r2SCAN+rVV10 gives the (11-20) surface of Sr2TeBr2 in P-3m1 (9.5 Å film) (remark: doubtful: it includes the strain energy of another functional's geometry) a surface formation energy of 0.50 J/m2.